With DFT (r2SCAN), we obtain for scandium molybdenum boride (ScMoB<sub>4</sub>) (Cmcm, No. 63) a mass density of 5.60 g/cm3, a decomposition energy ΔE<sub>d</sub> (compound minus competing phases) of 33 meV/atom, an E<sub>coh</sub> of 6.48 eV atom⁻¹ and an electronic density of states at the Fermi level N(E<sub>F</sub>) of 0.28 per eV per atom.
Calculations on C1 Cd1 F1 O3 Rb1 (P-6c2, No. 188) with DFT (r2SCAN) yield a mass density of 4.30 g/cm3, a decomposition energy ΔE<sub>d</sub> (compound minus competing phases) of -27 meV/atom and an E<sub>coh</sub> of 4.62 eV atom⁻¹.
With DFT (r2SCAN), we obtain for O1 Po1 S1 (P4/nmm, No. 129) a mass density of 8.53 g/cm3 and an E<sub>coh</sub> of 3.14 eV atom⁻¹.
With r2SCAN+D4, we obtain for Cl2 H2 O1 Se1 (P-1, No. 2) a mass density of 2.59 g/cm3.
With DFT (r2SCAN), we obtain for USb2 (P4/nmm) a mass density of 9.53 g/cm3, a decomposition energy ΔE<sub>d</sub> (compound minus competing phases) of -47 meV/atom, an E<sub>coh</sub> of 4.07 eV atom⁻¹ and an electronic density of states at the Fermi level N(E<sub>F</sub>) of 0.50 per eV per atom. Measurements on it find a density of 10.04 g/cm³ (tetragonal).
Calculations on Ac1 Ba1 Cu1 O5 Tl1 (P2<sub>1</sub>, No. 4) with DFT (r2SCAN) yield a mass density of 8.53 g/cm3, a decomposition energy ΔE<sub>d</sub> (compound minus competing phases) of -17 meV/atom and an E<sub>coh</sub> of 4.96 eV atom⁻¹.
Calculations on Na2RaCdAs2 (Pmc21) with r2SCAN+rVV10 yield a mass density of 5.25 g/cm3, a decomposition energy ΔE<sub>d</sub> (compound minus competing phases) of 1 meV/atom and an E<sub>coh</sub> of 2.63 eV atom⁻¹.
Calculations on K2CoBr4 (P21/m) with r2SCAN+rVV10 yield a mass density of 3.41 g/cm3, a decomposition energy ΔE<sub>d</sub> (compound minus competing phases) of -8 meV/atom and an E<sub>coh</sub> of 3.24 eV atom⁻¹.
Calculations on Cl3 F1 S1 (I-42m, No. 121) with r2SCAN+D4 yield a mass density of 2.08 g/cm3.
Calculations on cesium manganese trichloride (CsMnCl<sub>3</sub>) (R-3m, No. 166) with r2SCAN+U yield a mass density of 3.43 g/cm3 and a decomposition energy ΔE<sub>d</sub> (compound minus competing phases) of -23 meV/atom. In the lab, it shows a density of 3.48 g/cm³ (CsMnCl3 I (rhombohedral, 9-layer), immersion).
Calculations on TcO(SO<sub>4</sub>)·H<sub>2</sub>O (P-1, No. 2) with DFT (r2SCAN) yield a mass density of 3.28 g/cm3, a decomposition energy ΔE<sub>d</sub> (compound minus competing phases) of 36 meV/atom, an E<sub>coh</sub> of 4.40 eV atom⁻¹ and an electronic density of states at the Fermi level N(E<sub>F</sub>) of 0.07 per eV per atom.
Calculations on cadmium gallium aluminum telluride (CdGaAlTe<sub>4</sub>) (C222<sub>1</sub>, No. 20) with r2SCAN+rVV10 yield a mass density of 5.18 g/cm3, a decomposition energy ΔE<sub>d</sub> (compound minus competing phases) of 50 meV/atom and an E<sub>coh</sub> of 3.04 eV atom⁻¹.